First-principles data

According to r2SCAN+rVV10, Au substituting for Mg in MgC2 (P42/mnm) (1 in 16) has a substitution energy of 3.83 eV.
At the DFT (r2SCAN) level, nitrogen replacing carbon (site 2 of 3) in Ti6C5F (C2/m, No. 12) (1/20 substitution) shows a substitution energy of -1.83 eV.